alpha-Al2O3 in R-3c, no. 167, (N_O + V_Al) complex, charge -3, spin 1/2, about C1 symmetry / HSE06 / total spin-up minus spin-down population of the Al atoms: 0.01 electrons / total spin-up minus spin-down population of the N atoms: 0.87 electrons / total spin-up minus spin-down population of the O atoms: 0.12 electrons